Computed values

tungsten triselenide (WSe3) [P6/mmm] by DFT-PBE (remark: doubtful: it includes the strain energy of another functional's geometry) => relative energy vs. the P4/ncc polymorph 233.2 meV atom⁻¹